Calculated properties

| Formula | System | Theory | Remark | Result |
|---|---|---|---|---|
| In-Ga-Zn oxide (amorphous, 1:1:4 metal atomic ratio) | hydroxyl's O at interstitial H (charge -1; with two electrons trapped on metals) | HSE06 on r2SCAN geometries | such values missed their lab check; a learned potential made the glass; most sites may ionize in a larger cell; some sites aren't minima in HSE06; some sites include a lasting rearrangement of the glass; most sites are probably less stable than at charge +1 | mean absolute ¹⁷O NQCC (C_Q) of 16 oxygen sites 5.39 MHz; minimum absolute nuclear quadrupole coupling constant C_Q of oxygen-17 among 16 sites 3.43 MHz; 16-site maximum of the magnitude of C_Q = eQV_zz/h for O-17 6.84 MHz; SD (1σ) of abs(C_Q) for ¹⁷O over 16 sites 0.88 MHz |
| NiAl(110) with 1.1 F per nm² on its terrace | etch step *Ni + *F → NiF(g) (the Ni is an adatom, and takes F from the terrace), 0.92 nm² supercell | transition-state theory on r2SCAN+rVV10 | not checked against measurements; another form of the site takes a further ligand with no barrier; the products lie above the transition state | base-10 logarithm of the rate constant over the barrier, in s⁻¹, at 25 °C 11.3; base-10 logarithm of the rate constant over the barrier, in s⁻¹, at 250 °C 11.7; base-10 logarithm of the rate constant over the barrier, in s⁻¹, at 600 °C 12.0 |
| Rh(111) with Cu in a quarter of its top layer | - | RPBE | the added element's arrangement is assumed | WF 4.84 eV |
| 8-formula-unit anatase TiO2 cell containing 1 P_Ti and 1 N_O | energetically preferred among sampled configurations, mechanically free, P1 structure, axes a ≤ b of the anatase parent cell | DFT (PBEsol) | the same calculation in r2SCAN+rVV10 missed its lab check; the cell is polar, so this may be a frozen ferroelectric's response | soft phonon frequency for polarization along a 127 cm⁻¹; b-axis soft-mode frequency 105 cm⁻¹; soft-mode frequency ω_s in the c direction 314 cm⁻¹; ratio of the soft-mode dielectric strength to the ionic permittivity along a 0.11; proportion of the ionic dielectric response along b arising from the soft phonon 0.12; fractional soft-mode contribution to ε_ion along c 0.18 |
| solid Ga(C17H32N3)(Me)2 (C17H32N3 has SMILES CCN(CC)C(=NC1CCCCC1)[N-]C1CCCCC1) | hypothetical molecular crystal, C2/c, primitive cell containing 2 f.u., structure prototype: the Al analog | r2SCAN-D4//rev-vdW-DF2 | the same calculation in rev-vdW-DF2 missed its lab check on differences between like compounds | sublimation energy excluding zero-point and thermal contributions 123.6 kJ/mol; heat of sublimation at 298 K (approximated as static energy − 2RT) 118.6 kJ/mol; static sublimation energy (D4 dispersion term only) 84.1 kJ/mol |
| hcp ruthenium | (Ta_Ru + V_Ru) complex, in the most stable geometry along its diffusion pathway | RPBE | a rival form or path lies close; the same calculation in PBEsol missed its lab check | P_min, lowest principal value of the elastic dipole tensor P_ij (P > 0 for expansion) -2.1 eV; median of the three elastic dipole tensor eigenvalues (positive when the crystal tends to expand) -0.7 eV; largest eigenvalue of the defect force-dipole tensor (positive when the defect expands the lattice) 2.9 eV |
| SiF2* -> SiF* + F* on RhSi(011) with the MnP structure, Si-terminated, in the b < a < c setting | - | RPBE//rev-vdW-DF2 | - | energy barrier for the surface reaction from the adsorbed initial state 0.51 eV; E_TS relative to the gas-phase reactant -1.43 eV |
| wurtzite Al0.75Sc0.25N with Zr on 6.25% of the cation sites and compensating vacancies on 2.08% of the cation sites | (0001) film at +2% biaxial strain, one quasi-random Al32Sc12Zr3N48 cell, single domain | r2SCAN+rVV10 | - | frozen-ion elastic constant C33 350 GPa |
| Si-Ge bond breaking by F⁻(aq) in SiGe modeled as a SiH(GeH3)(OH)-GeH3 cluster | associative pathway, 3 additional explicit waters, etchant concentration 1 mol/L | LC-ωPBE-D3(BJ)/SMD//B3LYP-D4 | this method missed its lab check | ΔG of the product complex vs. separated reactants (25 °C) -36.3 kJ/mol |
| CNH adsorbed on Ni/Si-terminated NiSi(111) | - | rev-vdW-DF2 | - | Bader net charge Q_ads -2.14 e; adsorption-induced work function change at a coverage of one adsorbate per 1.16 nm² -0.28 eV; highest-frequency harmonic mode of the adsorbate 3445 cm⁻¹ |
| In2O3 with an amorphous structure | In atom (with a share of the trapped electrons; neighbours O at 2.13, 2.16 and 2.19 Å; nearest metal In at 3.18 Å; 2.95 Å from the defect) at interstitial H (charge -1; as a hydroxyl; nearest metals In at 2.9 Å, In at 2.9 Å, In at 2.9 Å, In at 3.0 Å and In at 3.0 Å) | r2SCAN ΔSCF | not checked against measurements; a learned potential made the glass; it may ionize in a larger cell; metals trap two of the electrons, and in HSE06 such forms are almost never as stable as charge +1; includes a lasting rearrangement of the glass; without the cell's charged background, about 0.2 eV higher per unit of positive charge | ΔE_B(In 3d) with respect to the pristine-film In average -0.56 eV |
| gaseous MoCl3(NMe2) | name: trichloro(dimethylamido)molybdenum | ωB97M-V//ωB97X-D3(BJ) | - | proportion of Mo 4d character in the vertically ionised molecular orbital 58 %; proportion of Cl 3p character in the vertically ionised molecular orbital 30 %; proportion of N 2p character in the vertically ionised molecular orbital 7 %; r.m.s. radius of the orbital that loses an electron on vertical ionisation 1.8 Å |